DFT results

We ran DFT (LDA) on Mn (space group Fm-3m) and found that its bulk modulus B0 is 332 GPa. Measurements on Mn (I-43m) find a bulk modulus of 119 GPa (298 K).